Simulation summary

* InS in P-6m2, electrons: HSE06 with spin–orbit coupling peak τ-scaled power factor σS²/τ at 600 K 9.2 ×10¹⁰ W/(m K² s), peak τ-scaled power factor σS²/τ at 900 K 26 ×10¹⁰ W/(m K² s)
* tetragonal Ca2IrO4 in I41/acd: r2SCAN electric field gradient (EFG) V_zz at iridium nuclei 16.3 ×10²¹ V/m², η_Q(Ir) 0.00
* triclinic tungstic oxide in P-1, S_O center, 2i site at (0.22, 0.03, 1.01), under the growth conditions most favorable for the defect: r²SCAN with HSE06 band edges ΔE_f(q = +1) with the Fermi energy at the VBM -0.44 eV
* monoclinic Cu2ZnSiTeSe3 in Cm: r2SCAN r.m.s. amplitude of vibration of selenium parallel to the a axis at 298 K 0.097 angstrom, RMS atomic displacement (Se, b axis, 298 K) 0.096 angstrom, u_rms,∥c(Se, 298 K) 0.094 angstrom
* rhombohedral magnesium sulphide (MgS) in R3m, conduction-band electrons: HSE06 with spin–orbit coupling peak τ-scaled power factor σS²/τ at 300 K 2.0 ×10¹⁰ W/(m K² s), peak τ-scaled power factor σS²/τ at 600 K 5.3 ×10¹⁰ W/(m K² s), peak τ-scaled power factor σS²/τ at 900 K 13 ×10¹⁰ W/(m K² s)
* CaHBr(001) covered by WO3(001): r²SCAN+rVV10 with HSE06 band edges valence band offset E_v(WO3) − E_v(CaHBr) -1.73 eV
* monoclinic FePaOsO6 in C2/c: r²SCAN+U electric field gradient (EFG) V_zz at osmium nuclei 3.53 ×10²¹ V/m², η_Q(Os) 0.40, magnitude of e²qQ/h at the Os site 73.4 MHz, highest Os NQR frequency 37.7 MHz
* SrPtAu in Imma, 197Au Mössbauer spectrum: r2SCAN quadrupole splitting ΔE_Q of Au -3.26 mm/s, electric field gradient (EFG) V_zz at gold nuclei -30.4 ×10²¹ V/m², η_Q(Au) 0.24